Calculated properties

| crystal | space group | system | functional | remark | result |
|---|---|---|---|---|---|
| TaN (tantalum(III) nitride) | P-62m | ε phase, tension parallel to [0001] under uniaxial-stress conditions | DFT-PBEsol | not checked against measurements; in r2SCAN an instability sets in before the peak | engineering tensile strain at peak stress 32.5 % |
| interstitial oxygen close to the interface of o-HfO2(100) with amorphous SiO2 | - | 0.1 Å into the orthorhombic HfO2 from interface 1, bonded to 1 Hf + 1 O at charge +1, bonded to 1 Hf + 1 Si at charge -2 | TASK | one site in one model; the same calculation in HSE06 missed its lab check | defect effective U parameter centered on charge state 0 0.36 eV; defect effective U parameter centered on charge state -1 -1.14 eV |
| one fluorine atom introduced into the amorphous Hf41Si11N48 structure | - | average of cells, highest saddle of the minimax percolating path | DFT (r2SCAN) | a learned potential made the glass | shortest F–host distance 1.98 Å; nearest-neighbour count of F 3.3 |
| peroxyacetic acid/HF oxidation of the Si-Si bond in the silicon cluster model SiH2F-SiH3, in water | - | extra explicit H2O: 3, etchant: 1 M and preassociated, oxidation: multistep | r2SCAN-D4/SMD//B3LYP-D4 | this method missed its lab check; in ωB97M-V/SMD it lies below a neighboring minimum, so is no barrier from that side | ΔG_TS1 referenced to the separate reactants (Si–O bond making and H transfer, T = 25 °C) 22.2 kJ mol⁻¹ |
| monoclinic gallium sesquioxide | - | Sr_Ga center, Ga site, CN = 6 (O), d_avg = 2.00 Å, M = 1 μB (q = +2), 2 μB (q = +1) | HISS | the same atoms are lower as another defect; the spin is unsure; may be a broken-symmetry spin state; the host also self-traps holes; such values missed their lab check | vertical valence-band-to-defect transition energy, initial charge +2 2.14 eV |
| Pd in place of one Si atom 4.5 Å below the Si-terminated hexagonal MoSi2(10-11) surface | - | - | BEEF-vdW on rescaled rev-vdW-DF2 geometries | the same calculation in rev-vdW-DF2 missed its lab check on pure metals | E_f(Pd_Si) with respect to solid Pd and Si 1.53 eV |
| Zr at an Ru site in a-Ru80P20 | - | site average | PBEsol on r2SCAN geometries | not checked against measurements; a learned potential made the glass | formation energy of the substitutional atom, bulk Zr and Ru references -1.53 eV |
| reaction Cu(P(CH3)3)(acac)(g) + 2 [AlH(CH3)2]2(g) → CuAl(s) + Al(acac)(CH3)2(g) + 2 Al(CH3)3(g) + P(CH3)3(g) + 2 H2(g) | - | acac: acetylacetonate | r2SCAN+rVV10//rev-vdW-DF2 | this method missed its lab check, putting depositions too far uphill | electronic contribution to the reaction energy -1.48 eV; reaction free energy at 200 °C with each gas at 1 bar -3.51 eV; reaction free energy at 300 °C with each gas at 1 bar -3.90 eV; reaction free energy at 400 °C with each gas at 1 bar -4.28 eV |
| pristine Al(111) | - | B atom (in BCl2; bonded to 2 Cl, and to 2 Al of the surface) of the adsorbed product of the step BCl3 → BCl2* + Cl*, adsorbed at an areal density of 0.91/nm² | r2SCAN ΔSCF on r2SCAN+rVV10 geometries | its lab check passed, but had no case like this; the product may have lower forms | B 1s core-level binding energy relative to EF (calibrated against one experimental peak) 189.50 eV |
| Pca21-phase ZrO2 doped with 3.12% Y and 3.12% Gd (cation-site basis) and containing 1.56% compensating O vacancies (O-site basis) | - | σ = 0, Zr30YGdO63 SQS (one configuration), homogeneous P reversal through P4_2/nmc | r2SCAN+rVV10 | - | mean anion–cation relative displacement 0.527 Å; average effective charge carried by an anion during switching -1.97 e |
| amorphous SiO2 with 4.1 OH/nm² | - | band of the Si-O stretch of OH bonded to Si (mixed with the motion of the slab's own bonds; one mode per cell) at the reacting site before the step O-H* + O-Hf(OMe)3* → (O)2Hf(OMe)2* + MeOH (earlier: Hf(OMe)4 monomer binds at O-H and loses OMe as MeOH), in-plane cell area of 1.5 nm² | r2SCAN+rVV10 | one small patch, and a learned potential made the glass | average length of the stretching bonds 1.613 Å; longitudinal Cartesian force constant between the bonded atoms 28.3 eV/Å²; proportion of the band due to the named motion 55 % |
| gaseous Hf(OMe)4(CO) | - | name: carbonyltetramethoxohafnium | G0W0@ωB97X-D3(BJ)//ωB97X-D3(BJ) | not checked against measurements | EB of occupied level 13 (numbered from the HOMO, degenerate levels grouped) 29.8 eV; EB of occupied level 14 (numbered from the HOMO, degenerate levels grouped) 36.0 eV |